First-principles data

Q: What does WC give for alpha-YC2?
A: The density of states within about 0.4 eV of the Fermi energy is 0.257 states/eV per atom.